Within HISS, the (010) orthorhombic Zr5In surface (Cmmm) (13.6 Å film) is found to have a calculated band-gap energy of 0.00 eV.

Within PBEsol, tetragonal Cu8Se (I4/mmm) is found to have a V/N of 12.1 Å³ per atom.

Within LDA, Ba2SbSnP (P21/m) is found to have a ΔHf of -0.89 eV/atom.

A sheet of Hf3TiS4Se4 (Pm) (2 layers) was studied in TASK, where its calculated Eg^dir equals 0.871 eV.

Within LDA, InNiF6 (R-3) is found to have a maximum atom-resolved spin moment of 0.755 μ_B.

ScHf2N3 (P-3m1) was studied in PET-OMat-S (machine-learned potential), where its incompressibility equals 233 GPa.

Within HSE06, monoclinic ZrNbNO3 (P21) is found to have a calculated Eg^dir of 3.927 eV.

A Zn_Al center (next to 4 Sb) in monoclinic In4Al3As2Sb5 (Cm) (1 in 9) was studied in HSE06, where its substitution energy E_sub equals 0.78 eV.